DFT results

| Crystal | Symmetry | Case | Method | Result |
|---|---|---|---|---|
| trigonal Ir3Si2 | P-3m1 | +2% biaxial strain in the (0001) plane, other dimensions held | DFT-r2SCAN | density of states within about 0.2 eV of the Fermi energy 0.204 states/eV per atom; strain energy 21.36 meV per atom; average in-plane normal stress (+ tensile, − compressive) 11.55 GPa |
| CaScSb2 | I4/mmm | +2.4% biaxial strain in the (001) plane | rMS-RPBEl | density of states within about 0.2 eV of the Fermi energy 0.671 states/eV per atom |